A Te atom occupying a Se lattice site (TeSe) (site 1 of 2) in a sheet of ZrSe2I2 (site fraction 1/12) was studied in WC (remark: doubtful), where its E_vac − E_VBM equals 5.8 eV.
Within DFT (r2SCAN), In substituting for Cd in CdHg2ZnTe4 [P-4m2] (1 in 4) is found to have a unit-cell parameter a of 4.567 Å, a unit-cell parameter c of 13.03 Å, a mean distance between the dopant and its 4 nearest neighbours of 2.854 Å and an atomic volume change ΔΩ/Ω0 of 1.195 %.